Calculated properties

PBEsol run on AgBa₂Cu (R3m, no. 160) finished: θD from elastic constants = 127.7 K
r²SCAN run on tetragonal platinous sulfide, at 3 GPa (remark: doubtful: two programs disagree under PBEsol) finished: calculated lowest direct bandgap = 0.749 eV; vs expt.: PtS (P42/mmc) at ambient pressure: optical gap = 0.8 eV (298 K)